DFT results

triclinic InGa3Al2P6 in P1, No. 1
functional: PBE
density ρ: 3.593 g/cm^3
average nearest-neighbor distance: 2.394 Å
a-axis length: 6.830 Å
b-axis lattice constant: 6.832 Å
lattice parameter c: 6.834 Å
mean separation ⟨d⟩ between gallium and its 4 closest neighbors: 2.396 Å

tetragonal Mg2ZrO4 in I-42d, No. 122
functional: PBEsol
density ρ: 3.574 g/cm^3
average nearest-neighbor distance: 1.968 Å
a-axis length: 7.242 Å
lattice parameter c: 7.224 Å
mean separation ⟨d⟩ between zirconium and its 4 closest neighbors: 1.972 Å